formula; case; theory; remark; thermodynamic threshold (T = 0 K) [eV]
gas-phase GeH(NH2)⁺ production via e⁻ + GeH(NH2)2 → GeH(NH2)⁺ + NH2 + 2e⁻; -; B2GP-PLYP-D3(BJ)//ωB97X-D3(BJ); not checked against measurements; 10.50
gas-phase dissociative ionization e⁻ + SbHMe → SbMe + H⁺ + 2 e⁻; -; r2SCAN-D4//ωB97X-D3(BJ); not checked against measurements; 16.20
gas-phase dissociative electron attachment e⁻ + InMe3(NHMe2) → InMe2(NHMe2) + CH3⁻; -; PBE0-D3(BJ)//ωB97X-D3(BJ); not checked against measurements; 2.81
dissociative ionization of gaseous CF2ClI into CFClI + F⁺ + 2 e⁻ by electron impact; -; CCSD(T)//ωB97X-D3(BJ); -; 22.11
reaction Ru(NH2)(g) + e⁻ → Ru⁺(g) + NH2(g) + 2e⁻; -; r2SCAN-D4//ωB97X-D3(BJ); "not checked against measurements; an atom's spin-orbit lowering may be too small"; 10.20
electron-induced dipolar dissociation (DD) of an isolated ZrBr molecule into Zr⁺ and Br⁻; -; B2GP-PLYP-D3(BJ)//ωB97X-D3(BJ); "not checked against measurements; a ground state's spin is unsure; an atom's spin-orbit lowering may be too small"; 7.31
the gas-phase dissociative ionization e⁻ + NbMe2 → NbMe⁺ + CH3 + 2 e⁻; -; B2GP-PLYP-D3(BJ)//ωB97X-D3(BJ); not checked against measurements; 9.44
gas-phase dissociative ionization e⁻ + Zn(CH2SiMe3)Cl → Zn(CH2SiMe3)⁺ + Cl + 2 e⁻; -; B2GP-PLYP-D3(BJ)//ωB97X-D3(BJ); not checked against measurements; 11.49
the gas-phase dissociative electron attachment e⁻ + SnF2Br2 → SnFBr2⁻ + F; -; CCSD(T)//ωB97X-D3(BJ); not checked against measurements; 0.58
the gas-phase dissociative ionization e⁻ + CrOBr2 → CrOBr + Br⁺ + 2 e⁻; -; PBE0-D3(BJ)//ωB97X-D3(BJ); not checked against measurements; 14.74
gas-phase dissociative electron attachment e⁻ + SiHMeCl → SiHMe⁻ + Cl; -; B2GP-PLYP-D3(BJ)//ωB97X-D3(BJ); not checked against measurements; 3.11
the gas-phase ion-pair formation e⁻ + ZnMe(CH2Ph) → Zn(CH2Ph)⁺ + CH3⁻ + e⁻; -; B2GP-PLYP-D3(BJ)//ωB97X-D3(BJ); not checked against measurements; 9.66
gas-phase dissociative electron attachment e⁻ + Sn(OMe)4 → Sn(OMe)3⁻ + OCH3; -; r2SCAN-D4//ωB97X-D3(BJ); not checked against measurements; -0.18
gas-phase electron-impact dissociative ionization TiCl3(NSi2H6) + e⁻ → TiCl2(NSi2H6)⁺ (rearranged) + Cl + 2e⁻; -; B2GP-PLYP-D3(BJ)//ωB97X-D3(BJ); not checked against measurements; 11.33
the gas-phase dissociative electron attachment e⁻ + Te(NHMe)2 → Te(NHMe)⁻ + NHMe; -; r2SCAN-D4//ωB97X-D3(BJ); not checked against measurements; 0.31
the gas-phase ion-pair formation e⁻ + GeFCl → GeCl⁺ + F⁻ + e⁻; -; PBE0-D3(BJ)//ωB97X-D3(BJ); not checked against measurements; 9.50
gas-phase ion-pair formation e⁻ + AlH2Et → AlHEt⁺ + H⁻ + e⁻; -; B2GP-PLYP-D3(BJ)//ωB97X-D3(BJ); not checked against measurements; 9.47
ionizing electron–CF3CF2CHF2 collision producing CHF2CF2 + CF3⁺ + 2e in the gas phase; parent molecule: 1,1,1,2,2,3,3-heptafluoropropane; PBE0-D3(BJ)//ωB97X-D3(BJ); -; 12.81
dissociative ionization of gaseous NClBr into NCl + Br⁺ + 2 e⁻ by electron impact; -; PBE0-D3(BJ)//ωB97X-D3(BJ); not checked against measurements; 13.24
loss of I⁻ from RuO2I on gas-phase electron attachment to leave neutral RuO2; -; CCSD(T)//ωB97X-D3(BJ); "not checked against measurements; some of this molecule's thresholds have a large triples correction"; -0.66
loss of F⁻ from ReOF3 on gas-phase electron attachment to leave neutral ReOF2; -; ωB97M-V//ωB97X-D3(BJ); not checked against measurements; 0.70
gas-phase dissociative electron attachment e⁻ + Sb(vinyl)Cl2 → SbCl2 + C2H3⁻; -; CCSD(T)//ωB97X-D3(BJ); not checked against measurements; 2.17
the gas-phase dissociative ionization e⁻ + TiCp2Me2 → TiCpMe2 + Cp⁺ + 2 e⁻; -; r2SCAN-D4//ωB97X-D3(BJ); not checked against measurements; 11.39
the gas-phase dissociative ionization e⁻ + HfClBr → HfCl⁺ + Br + 2 e⁻; -; r2SCAN-D4//ωB97X-D3(BJ); not checked against measurements; 11.57